We ran GGA-PBEsol on Fe6SiSnGe (P-6) and found that its mixing energy relative to Fe₆SiGe₂ and Fe₆SiSn₂ in the P-62m structure is 8.243 meV atom⁻¹.